crystal & space group & case & method & remark & anisotropic component (A∥ − A_iso)/2 of the ⁹¹Zr hyperfine tensor [MHz] \\
\hline
monoclinic ZrO2 & P21/c & Ta on Zr's site next to Y on Zr's site, charge +1, spin 1/2, about C1 symmetry, nucleus: Zr with 7 O at 2.03 to 2.34 Å, 2.17 Å from the atom with the most spin & DFT-HSE06 & the isotropic part lacks core polarization & 0.62 \\
ordered Hf0.5Zr0.5O2 & No. 7 & pair made of Ta at the Hf position and an O vacancy defect, polar orthorhombic phase, Hf and Zr in alternate (001) planes, charge 0, spin 1/2, on the O site with 2 Hf and 2 Zr at a mean 2.19 Å, about C1 symmetry, nucleus: Zr with 6 O at 2.07 to 2.21 Å, 3.32 Å from the atom with the most spin & PBEsol on HSE06 geometries & hardly checked against measurements for such a metal; the isotropic part lacks core polarization & -2.36 \\